Within DFT-PBE, sinoite (disilicon dinitride oxide) (+1.5% biaxial strain in the (010) plane) is found to have an electron effective mass of 0.45 electron masses.
NbTaLi₂O₆ in R-3 (-1% biaxial strain in the (0001) plane) was studied in DFT-PBE, where its electron effective mass equals 0.64 electron masses.
Within rev-vdW-DF2, SnS (stannous sulfide) in Cmcm (on the lattice of SnSe) is found to have an electron effective mass of 0.16 electron masses. In the lab, unstrained SnS (Pnma) shows an electron mass of 0.45 m_e (density-of-states, approximate).
BN (boron nitride) in Fmm2 (+2.4% uniaxial strain along [100], other dimensions held) was studied in rev-vdW-DF2, where its electron effective mass equals 0.49 electron masses.
Within DFT (LDA), Li₆O₂ClBr in P4/mmm (remark: doubtful) is found to have an electron effective mass of 0.41 electron masses.
Cd4Te3S in Cm was studied in DFT-PBEsol, where its electron effective mass equals 0.05 electron masses.
HgPb₃Se₄ in R3m was studied in DFT (LDA), where its electron effective mass equals 0.45 electron masses.
CuAgSc₂Cl₈ in P-4 (+4.5% biaxial strain in the (110) plane) was studied in DFT-PBE, where its electron effective mass equals 1.21 electron masses.
Pb₄S₂SeTe in P2/m was studied in revTPSS (remark: doubtful: the gap is so narrow that the bands may be inverted), where its electron effective mass equals 0.13 electron masses.
Within vdW-DF-cx, CrMoO₆ in Amm2 is found to have an electron effective mass of 0.85 electron masses.
Within DFT-PBE, ramsdellite manganese(IV) oxide in Pnma (-1.5% biaxial strain in the (001) plane) (remark: doubtful) is found to have an electron effective mass of 2.27 electron masses.
SnCSi₂O₈ in Cmmm was studied in DFT-r2SCAN, where its electron effective mass equals 0.38 electron masses.
Ga₂InAl₅Sb₂As₆ in Pm was studied in RPBE, where its electron effective mass equals 0.08 electron masses.
GaB4P5 in Cm was studied in GFN1-xTB (tight binding) (remark: doubtful), where its electron effective mass equals 0.50 electron masses.
Within BLYP, TiIn₂SrO₆ in R32 is found to have an electron effective mass of 0.61 electron masses.
Within WC, cubic cadmium thioindate is found to have an electron effective mass of 0.09 electron masses. As measured, it has an electron mass of 0.18 m_e.